Computed values

Crystal, Space group, System, Theory, Calculated band gap [eV]
ZnIr2Sn2(0001), No. 164, 11.0 Å slab, HSE06, 0.00
CrPd2O6, No. 12, "isolated sheet, number of layers: 3", HSE06, 0.00
Hf3TiS2Se6, C2, -, TASK, 0.78
ordered W0.5Mo0.5S0.5Te1.5, No. 11, "isolated sheet, number of layers: 2", r2SCAN+rVV10, 0.90